Calculated properties

Y2BeO4 (space group P21/c); DFT (r2SCAN); net spin moment 0.00 μ_B/atom
tetragonal Ba2Mn2Co4Ni4Be3Si3As4 (space group I4/mmm); DFT (r2SCAN); computed bandgap energy 0.00 eV
orthorhombic GeSeS (space group Pmmn); r2SCAN+rVV10; computed direct band gap 0.74 eV
monoclinic MgCo2O3 (space group C2/m); r2SCAN+U; net spin moment 0.00 μ_B/atom
tetragonal MnCu2 (space group I4/mmm), (112) face; DFT (r2SCAN); surface energy γ 1.75 J/m²
monoclinic LiAlH4 (space group P2_1/c); DFT (r2SCAN); incompressibility 43 GPa
monoclinic NiP2O6 (space group C2/c); r2SCAN+U; V/N 11.6 Å^3/atom
monoclinic TiIn2Sn (space group P2/m); DFT (r2SCAN); V/N 22.5 Å^3/atom
cubic MgHfIrAl (space group F-43m); hybrid DFT (HSE06); computed bandgap energy 1.53 eV
tetragonal AgCu2PO4 (space group P-42c); r2SCAN+rVV10; ρ 5.78 g/cc; energy relative to competing phases 179 meV per atom; cohesion energy 4.50 eV atom⁻¹
monoclinic Ga2ZrO3 (space group P2_1/c); DFT (r2SCAN); ρ 5.72 g/cc; energy relative to competing phases 49 meV per atom; cohesion energy 5.73 eV atom⁻¹; total DOS at the Fermi energy 0.05 per eV per atom
orthorhombic SrScO (space group Cmcm); DFT (r2SCAN); ρ 3.09 g/cc; energy relative to competing phases 52 meV per atom; cohesion energy 4.98 eV atom⁻¹; total DOS at the Fermi energy 0.41 per eV per atom